DFT results

We ran DFT (PBEsol) on a (100) film of CuRh2W (about 8 Å thick ({110} on the underlying tetragonal axes), with Co for the outermost Cu) and found that its calculated band gap is 0.00 eV.